Computed values

[WC] tetragonal Mg1 O3 Zn2 (I4/mmm, #139), (001) biaxial strain, ε = +0.75%: average volume per atom = 9.8 Å³/atom
[r²SCAN+D3(BJ)] Ga2Te3 (C2/m): E_f = -0.28 eV/atom [measured: Ga2Te3 (α, F-43m): formation enthalpy = -239 kJ/mol]